Sc3Se4 (scandium selenide) in C2/m, No. 12, (001) face
functional: DFT-r2SCAN
surface energy: 0.5 J/m2

La3Cu3BiAs3 (lanthanum copper bismuth arsenide) in R3c, No. 161, (10-10) face
functional: DFT-r2SCAN
remark: may be polar
surface energy: 0.9 J/m2

Ta2SiO6 in P42/mnm, (211) surface
functional: DFT-r2SCAN
remark: may be polar
surface energy: 1.7 J/m2

Pb8S11 (lead sulfide) in C2, No. 5, (100) face
functional: r2SCAN+rVV10
surface energy: 0.2 J/m2

BaLu2MnO5 in Pnma, (010) surface
functional: r2SCAN+U
surface energy: 1.2 J/m2

MnFeNi2B4 (manganese iron nickel boride) in Pmm2, No. 25, (111) face
functional: DFT-r2SCAN
surface energy: 2.0 J/m2

chalcopyrite As2SnZn, (100) face
functional: DFT-r2SCAN
surface energy: 0.7 J/m2

BaCa2WO6 (barium calcium tungsten oxide) in R3, No. 146, (01-12) face
functional: r2SCAN+U
surface energy: 1.1 J/m2